LDA run on (001)-oriented FeSi-type cobalt monosilicide surface, t_film = 8.9 Å finished: vacuum work function = 4.75 eV; vs measured: CoSi (P213): work function 4.87 eV (polycrystal)
rev-vdW-DF2 run on V2NbTa2C5 (space group Immm), (010) surface, 8.8 Å film finished: vacuum work function = 4.20 eV
LDA run on WGeSi (space group I4mm), (110) surface, 4.6 Å film finished: vacuum work function = 4.73 eV
PBEsol run on niobium tungsten sulfide (NbWS₄) (space group Pmma), sheet, 2 layers thick finished: vacuum work function = 5.97 eV
optB88-vdW run on TaWS4, sheet finished: vacuum work function = 5.95 eV
PBEsol run on RuPt4 (space group I4/mmm), (110) surface, 5.9 Å film finished: vacuum work function = 5.60 eV
LDA run on titanium iridium oxide (TiIrO₄) (space group Cmmm), (010)-oriented surface, t_film = 6.5 Å finished: vacuum work function = 6.52 eV
PBE run on titanium palladium silicide (TiPdSi₂) (space group Pmn2₁), (100)-oriented surface, t_film = 5.9 Å finished: vacuum work function = 4.69 eV
PBE run on manganese iron selenide (MnFeSe₂) (space group P3̄m1), (112̄0)-oriented surface, t_film = 3.8 Å finished: vacuum work function = 5.18 eV
PBEsol run on molybdenum iron boride (MoFe₂B₄) (space group Immm), (001)-oriented surface, t_film = 6.3 Å finished: vacuum work function = 4.66 eV
r2SCAN run on lanthanum palladium antimonide (LaPd₂Sb₂) (space group P4/nmm), (100)-oriented surface, t_film = 6.9 Å finished: vacuum work function = 4.10 eV
PBE+D3(BJ) run on Sn-Bi compound SnBi, (001) film, t ≈ 10 Å, outermost Sn atoms replaced with Al finished: vacuum work function = 4.10 eV
PBE run on MnCoPtNi (space group Pmm2), (110) surface, 6.4 Å film finished: vacuum work function = 4.78 eV
PBE run on tantalum disulfide (TaS₂), sheet finished: vacuum work function = 5.90 eV
PBEsol run on Ba-Zn-Sn compound BaZn₂Sn₂, (100) film, approximately 7 Å thick finished: vacuum work function = 3.90 eV
r2SCAN+SOC run on Pt-Cu-Al compound PtCuAl₄ (space group R3̄m), (112̄0)-oriented surface, t_film = 8.2 Å finished: vacuum work function = 4.52 eV
PBEsol run on (110)-oriented CsCl-type YIr surface, t_film = 9.6 Å (remark: doubtful) finished: vacuum work function = 3.78 eV
PBE run on WMoSi4, (100) film, about 8 Å thick ({001} on the underlying tetragonal axes), with As for the outermost Si finished: vacuum work function = 4.75 eV
r2SCAN run on BaCu2As2, (101) film, about 8 Å thick (on the ordered crystal's own axes) (remark: doubtful) finished: vacuum work function = 4.51 eV
BLYP run on ZrSeTe (space group P3m1), sheet, 3 layers thick (remark: doubtful) finished: vacuum work function = 4.62 eV
PBEsol+D3(BJ) run on C₂As₂Te (space group P3̄m1), sheet, 1-layer finished: vacuum work function = 4.70 eV
optB88-vdW run on Ta-Nb-Al compound TaNbAl₆ (space group C2/m), (010)-oriented surface, t_film = 3.9 Å finished: vacuum work function = 4.43 eV
r2SCAN+D4 run on (001)-oriented rocksalt aluminum arsenide surface, t_film = 10.5 Å finished: vacuum work function = 4.96 eV
r2SCAN run on (110)-oriented B2 CoTi surface (space group Pm3̄m), t_film = 8.4 Å (remark: doubtful) finished: vacuum work function = 4.13 eV